Calculated properties

distorted cubic TaN(100) without adsorbates, Cl atom (bonded to Mo, and to Ta of the surface; Cl-Mo 2.52 Å, Cl-surface Ta 2.46 Å; one of 2 alike) of intact adsorbed MoCl5, adsorbed at a surface density of 0.65 × 10¹⁴ per cm²; r²SCAN+rVV10 (remark: the thin slab distorts; the surface is metastable, as it has a lower form; may be in another magnetic state); Δz above the uppermost heavy atom of the adsorbate-free surface 1.8 Å
bare (100)-oriented germanium surface with asymmetric dimers in a primitive (2×2) pattern, F atom (bonded to Ge of the surface; F-surface Ge 1.77 Å) of reacted SF4 (split into F2S (on Ge) and 2 × F (on Ge)), adsorbed at a surface density of 0.78 × 10¹⁴ per cm²; r²SCAN+rVV10 (remark: other products may be lower); Δz above the uppermost heavy atom of the adsorbate-free surface 1.1 Å